{"compound": "VHf2Ba3O9", "space_group": "P-3m1", "system": "neutral Cu_i center, 30-atom host supercell", "method": "DFT-PBEsol", "remark": "doubtful", "average DOS within approximately ±0.4 eV of the Fermi level [states/eV per atom]": 0.221}
{"compound": "SrAg3Ga4", "space_group": "P4/mmm", "method": "mBEEF", "average DOS within approximately ±0.4 eV of the Fermi level [states/eV per atom]": 0.383}